Computed values

Task: estimate the r2SCAN+rVV10 result for silver bismuth telluride in P4/mmm, #123.
Answer: net magnetic moment 0.00 μB per atom

Q: What does r²SCAN give for Na2O6OsSb in P-1, #2?
A: The net magnetic moment is 0.00 μB per atom.